Calculated properties

We ran r²SCAN+rVV10 on a periodic (111) heterostructure of alternating BaTiO$_3$ and BaSnO$_3$ perovskite layers (period of 3 + 1 cation planes, relaxed to zero stress, space group C2, axes a$_{pc}$ ≤ b$_{pc}$ ≤ c$_{pc}$) (remark: not checked against measurements; functionals disagree on whether it's polar; the cell is polar, so this may be a frozen ferroelectric's response) and found that its ionic polarization calculated from formal charges is 10.5 μC/cm2.
When anatase TiO2 with 1 Sc for Ti and 1 Sb for Ti in 16 formula units (lowest arrangement found, stress-free, space group Pm, the ideal anatase cell's axes a ≤ b) is calculated with DFT-PBEsol (remark: not checked against measurements; the cell is polar, so this may be a frozen ferroelectric's response; includes local shifts around the defects), the ionic polarization calculated from formal charges is 1.0 μC/cm2.
We ran r²SCAN+rVV10 on rutile-phase TiO$_2$ containing 1 Bi and 1 Ta in place of Ti atoms per 16 formula units (most stable configuration found, cell and ions fully relaxed, P1 symmetry, ideal rutile axes (a ≤ b)) (remark: not checked against measurements; the rutile cell can't hold a distortion that may lower it; functionals disagree on how polar it is; the cell is polar, so this may be a frozen ferroelectric's response; undoped rutile TiO2 comes out much too soft; includes local shifts around the defects) and found that its ionic polarization calculated from formal charges is 6.4 μC/cm2.
When the 8-formula-unit perovskite CaTiO$_3$ cell containing 1 Mg and 1 W in place of Ti atoms (stress-free P1 cell, most stable ordering found, pseudocubic frame with a ≤ b ≤ c) is calculated with DFT (LDA) (remark: not checked against measurements; the cell is polar, so this may be a frozen ferroelectric's response; includes local shifts around the defects), the ionic polarization calculated from formal charges is 2.6 μC/cm2.
When BaTiO$_3$ in the perovskite structure with 1 H_i and 1 Ti-site Y per 8 f.u. (stress-free P1 cell, most stable ordering found, pseudocubic frame with a ≤ b ≤ c) is calculated with DFT-PBEsol (remark: not checked against measurements; the cell is polar, so this may be a frozen ferroelectric's response; includes local shifts around the defects), the ionic polarization calculated from formal charges is 23.9 μC/cm2.
When Nb-alloyed KTaO$_3$ perovskite with 6 Nb on the Ta sublattice per 8 formula units (single SQS realization, lattice and atoms fully relaxed at zero pressure, Cm, axes a$_{pc}$ ≤ b$_{pc}$ ≤ c$_{pc}$) is calculated with r²SCAN+rVV10 (remark: not checked against measurements; the cell is polar, so this may be a frozen ferroelectric's response; one mode may be slightly unstable; the soft mode is very sensitive to the pseudopotentials; includes local shifts around the defects), the ionic polarization calculated from formal charges is 20.5 μC/cm2.
We ran r²SCAN+rVV10 on a periodic (111) heterostructure of alternating SrZrO$_3$ and BaZrO$_3$ perovskite layers (1 and 1 cation planes in turn, stress-free, space group Pmn21, pseudocubic axes a ≤ b ≤ c) (remark: not checked against measurements; the cell is polar, so this may be a frozen ferroelectric's response) and found that its ionic polarization calculated from formal charges is 2.7 μC/cm2.
We ran r²SCAN+rVV10 on perovskite BaTiO3 with 6 Pb for Ba in 8 formula units (one quasi-random cell, stress-free, space group P4mm, pseudocubic axes a ≤ b ≤ c) (remark: not checked against measurements; the cell is polar, so this may be a frozen ferroelectric's response; includes local shifts around the defects) and found that its ionic polarization calculated from formal charges is 49.2 μC/cm2.
When a rutile cell of 8 TiO$_2$ formula units with 2 Ti replaced with Al and 1 O atom removed (coherent epitaxial (101) film on RuO$_2$, most stable of the arrangements tested, P1 structure, in the ideal rutile frame) is calculated with r²SCAN+rVV10 (remark: not checked against measurements; the film keeps a shear from its dopants' order; undoped rutile TiO2 comes out much too soft; includes local shifts around the defects), the ionic polarization calculated from formal charges is 11.8 μC/cm2.
When TiO$_2$:C (rutile, 1 C_Ti in 16 f.u.) (stress-free, space group Cm, the ideal rutile cell's axes a ≤ b) is calculated with DFT (LDA) (remark: not checked against measurements; the cell is polar, so this may be a frozen ferroelectric's response; undoped rutile TiO2 comes out much too soft; includes local shifts around the defects), the ionic polarization calculated from formal charges is 23.2 μC/cm2.